Simulation summary

At the LDA level, the point defect $\mathrm{V_{S}}$ (q = 0) (next to 2 Cd and 2 Zn) in Cd$_{2}$ZnS$_{2}$Se (R3) (vs. pure elements, 48 atoms/cell) shows a defect formation enthalpy ΔH$_{f}$ of 2.9 eV.
At the HSE06 level, the point defect $\mathrm{Zn_{Pd}}$ (q = 0) in SrPd$_{2}$Zn (C2/m) (vs. pure elements, 36 atoms/cell) (remark: doubtful: it includes the strain energy of another functional's geometry) shows a defect formation enthalpy ΔH$_{f}$ of 1.0 eV.
At the r2SCAN level, the point defect $\mathrm{V_{Rh}}$ (q = 0) (next to 2 Cr and 10 Rh) in CrRh$_{7}$ (Fm$\bar{3}$m) (32-atom supercell, Rh-rich conditions) shows a defect formation enthalpy ΔH$_{f}$ of 2.0 eV.
According to r2SCAN+rVV10, the point defect $\mathrm{V_{F}}$ (q = 0) (site 3 of 3) in ScInCrF$_{6}$ (C2) (vs. pure elements, 27 atoms/cell) (remark: doubtful: it includes the strain energy of another functional's geometry) has a defect formation enthalpy ΔH$_{f}$ of 5.9 eV.
According to PBEsol, the point defect $\mathrm{Co_{Ni}}$ (q = 0) in RhCo$_{2}$Ni (P4mm) (vs. pure elements, 32 atoms/cell) has a defect formation enthalpy ΔH$_{f}$ of 0.0 eV.
According to LDA, the point defect $\mathrm{V_{Al}}$ (q = 0) (site 2 of 4) in Ga$_{3}$Al$_{5}$As$_{8}$ (Cm) (vs. pure elements, 32 atoms/cell) (remark: doubtful: it includes the strain energy of another functional's geometry) has a defect formation enthalpy ΔH$_{f}$ of 4.1 eV.
According to r2SCAN, the point defect $\mathrm{V_{Te}}$ (q = 0) (site 1 of 2) in HgZnTe$_{2}$ (Pna2$_{1}$) (vs. pure elements, 32 atoms/cell) has a defect formation enthalpy ΔH$_{f}$ of 1.8 eV.
According to WC, a neutral C interstitial in TaTi3C4 (Pm-3m) (32-atom cell, from the pure elements) (remark: doubtful: it includes the strain energy of another functional's geometry) has a defect formation enthalpy ΔH$_{f}$ of 3.6 eV.
At the PBEsol level, the point defect $\mathrm{Sn_{Sb}}$ (q = 0) in MnSnSb$_{2}$O$_{8}$ (Cmmm) (vs. pure elements, 24 atoms/cell) (remark: not the ground state) shows a defect formation enthalpy ΔH$_{f}$ of -1.3 eV.
At the r2SCAN level, the point defect $\mathrm{Sr_{Ba}}$ (q = 0) in Ba$_{2}$SrUO$_{6}$ (R$\bar{3}$) (vs. pure elements, 30 atoms/cell) (remark: doubtful: it includes the strain energy of another functional's geometry) shows a defect formation enthalpy ΔH$_{f}$ of 0.2 eV.
At the SCAN level, the point defect $\mathrm{Se_{Te}}$ (q = 0) (site 1 of 2) in Cd$_{6}$SSe$_{3}$Te$_{2}$ (Pm) (vs. pure elements, 24 atoms/cell) (remark: doubtful: it includes the strain energy of another functional's geometry) shows a defect formation enthalpy ΔH$_{f}$ of -0.5 eV.
According to mBEEF, the point defect $\mathrm{Vac_{Zr}}$ (q = 0) in ZrTi$_{2}$VN$_{4}$ (F222) (vs. pure elements, 32 atoms/cell) (remark: doubtful: it includes the strain energy of another functional's geometry) has a defect formation enthalpy ΔH$_{f}$ of 3.4 eV.
At the PBEsol level, the point defect $\mathrm{U_{Cd}}$ (q = 0) in UCdO$_{4}$ (Cmmm) (vs. pure elements, 24 atoms/cell) shows a defect formation enthalpy ΔH$_{f}$ of -4.7 eV.
At the r2SCAN level, a neutral Mo vacancy in NbMoPt2Al4 (Pmm2) (32-atom cell, from the pure elements) shows a defect formation enthalpy ΔH$_{f}$ of -0.4 eV.
At the PET-OMAD-S (machine-learned potential) level, a neutral Li interstitial in Cu2HfAs2 (P-3m1) (30-atom cell, from the pure elements) shows a defect formation enthalpy ΔH$_{f}$ of -0.7 eV.
At the HSE06 level, the point defect $\mathrm{Al_{i}}$ (q = 0) in In$_{3}$Al$_{3}$PAs$_{5}$ (R3) (vs. pure elements, 24 atoms/cell) (remark: doubtful: it includes the strain energy of another functional's geometry) shows a defect formation enthalpy ΔH$_{f}$ of 2.9 eV.